DFT results

Compound; Symmetry; Functional; Result
cubic PaRhSn; F-43m, No. 216; DFT-r2SCAN; E_form -0.73 eV/atom
orthorhombic ZnAl2GeN4; Pmn21, No. 31; DFT-r2SCAN; electronic dielectric permittivity εel (r2SCAN meta-GGA) 4.78
Cs2GaSb2; Pnma; r²SCAN+rVV10; calculated energy band gap 1.17 eV
monoclinic Zn4BeO5; P21, No. 4; DFT-r2SCAN; "shear modulus of elasticity 57 GPa; Young's modulus 153 GPa"